First-principles data

Task: estimate the MACE-MPA-0 (machine-learned potential) result for rhombohedral LaSc3O6 (#148).
Answer: GH 59.77 GPa, VRH Young's modulus 153.6 GPa, single-crystal elastic constant C11 254.2 GPa, single-crystal elastic constant C12 109.3 GPa, single-crystal elastic constant C13 52.65 GPa and single-crystal elastic constant C33 172.7 GPa

Task: estimate the DFT (PBEsol) result for Pb5S4Se (I4/m).
Answer: GH 32.11 GPa, VRH Young's modulus 81.50 GPa, single-crystal elastic constant C11 129.3 GPa, single-crystal elastic constant C12 31.77 GPa and single-crystal elastic constant C13 15.01 GPa

Task: estimate the PET-OMat-S (machine-learned potential) result for cubic MgScPdNi (#216).
Answer: GH 31.46 GPa, VRH Young's modulus 85.57 GPa, single-crystal elastic constant C11 121.8 GPa, single-crystal elastic constant C12 91.82 GPa, single-crystal elastic constant C44 51.48 GPa and Poisson's ratio (Voigt–Reuss–Hill average) 0.360

Q: What does PET-OMat-S (machine-learned potential) give for tetragonal CrPd (#123)?
A: The GH is 100.3 GPa, the VRH Young's modulus is 246.3 GPa, the frequency of the highest optical mode at Γ in the computed cell is 251.2 cm⁻¹, the Poisson's ratio (Voigt–Reuss–Hill average) is 0.228, the longitudinal sound velocity vl (polycrystalline) is 5.405 km/s and the transverse acoustic velocity vT in polycrystalline form is 3.209 km/s.

Task: estimate the MACE-MPA-0+D3(BJ) (machine-learned potential) result for rhombohedral ordered IrSbTe0.25S0.75 (#146).
Answer: GH 80.93 GPa, VRH Young's modulus 207.9 GPa, single-crystal elastic constant C11 271.8 GPa, single-crystal elastic constant C12 111.8 GPa, single-crystal elastic constant C13 109.1 GPa and single-crystal elastic constant C33 244.8 GPa

Q: What does MACE-MPA-0 (machine-learned potential) give for Cd4ZnO5 (I4)?
A: The GH is 42.84 GPa, the VRH Young's modulus is 114.9 GPa, the single-crystal elastic constant C11 is 190.3 GPa, the single-crystal elastic constant C12 is 102.2 GPa, the single-crystal elastic constant C13 is 95.43 GPa and the single-crystal elastic constant C33 is 138.8 GPa.

Q: What does PET-OMat-S (machine-learned potential) give for tetragonal FeCu2Ga (#123)?
A: The GH is 58.98 GPa, the VRH Young's modulus is 155.1 GPa, the single-crystal elastic constant C11 is 185.9 GPa, the single-crystal elastic constant C12 is 125.1 GPa, the single-crystal elastic constant C13 is 112.1 GPa and the single-crystal elastic constant C33 is 187.5 GPa.

Task: estimate the PET-OMat-S (machine-learned potential) result for tetragonal ordered Sr0.5Ca0.5FeO2 (#139).
Answer: GH 55.50 GPa, VRH Young's modulus 140.5 GPa, single-crystal elastic constant C11 278.5 GPa, single-crystal elastic constant C12 61.76 GPa, single-crystal elastic constant C13 27.32 GPa and single-crystal elastic constant C33 154.8 GPa

Task: estimate the PET-OMat-S (machine-learned potential) result for CoNi2InSb (P3m1).
Answer: GH 49.02 GPa, VRH Young's modulus 130.1 GPa, single-crystal elastic constant C11 203.0 GPa, single-crystal elastic constant C12 129.8 GPa, single-crystal elastic constant C13 65.51 GPa and single-crystal elastic constant C33 208.0 GPa

Task: estimate the MACE-MPA-0 (machine-learned potential) result for tetragonal Ba3Bi2S7 (#139).
Answer: GH 15.37 GPa, VRH Young's modulus 40.44 GPa, single-crystal elastic constant C11 76.43 GPa, single-crystal elastic constant C12 20.12 GPa, single-crystal elastic constant C13 16.04 GPa and single-crystal elastic constant C33 71.37 GPa

Task: estimate the GFN1-xTB (tight binding) result for ZrPd8 (I4/mmm).
Answer: GH 38.15 GPa, VRH Young's modulus 104.7 GPa, single-crystal elastic constant C11 204.0 GPa, single-crystal elastic constant C12 87.57 GPa, single-crystal elastic constant C13 117.4 GPa and single-crystal elastic constant C33 172.0 GPa

Q: What does r2SCAN meta-GGA give for rhombohedral SeO3 (selenium trioxide) (#167)?
A: The GH is 146.0 GPa, the VRH Young's modulus is 327.1 GPa, the single-crystal elastic constant C11 is 289.1 GPa, the single-crystal elastic constant C12 is -0.02 GPa, the single-crystal elastic constant C13 is 98.57 GPa and the single-crystal elastic constant C33 is 370.6 GPa.

Task: estimate the SevenNet-l3i5 (machine-learned potential) result for monoclinic PtPd3Ge4 (#6).
Answer: GH 23.83 GPa, VRH Young's modulus 66.87 GPa, Poisson's ratio (Voigt–Reuss–Hill average) 0.403, longitudinal sound velocity vl (polycrystalline) 3.837 km/s, transverse acoustic velocity vT in polycrystalline form 1.548 km/s and Debye temperature derived from elastic moduli 203.8 K

Q: What does r2SCAN meta-GGA give for orthorhombic ordered Si0.5Ge0.5 (#51)?
A: The GH is 62.80 GPa, the VRH Young's modulus is 151.1 GPa, the Poisson's ratio (Voigt–Reuss–Hill average) is 0.203, the Vickers hardness predicted by an empirical model is 9.483 GPa, the longitudinal sound velocity vl (polycrystalline) is 6.558 km/s and the transverse acoustic velocity vT in polycrystalline form is 4.003 km/s.

Task: estimate the DFT (PBEsol) result for tetragonal Ca3PBrCl2 (#123).
Answer: GH 27.66 GPa, VRH Young's modulus 68.21 GPa, single-crystal elastic constant C11 98.84 GPa, single-crystal elastic constant C12 12.13 GPa and single-crystal elastic constant C13 13.91 GPa

Q: What does MACE-MPA-0 (machine-learned potential) give for tetragonal Ni9AuSn2 (#123)?
A: The GH is 76.11 GPa, the VRH Young's modulus is 198.4 GPa, the single-crystal elastic constant C11 is 239.3 GPa, the single-crystal elastic constant C12 is 135.6 GPa, the single-crystal elastic constant C13 is 134.8 GPa and the single-crystal elastic constant C33 is 228.0 GPa.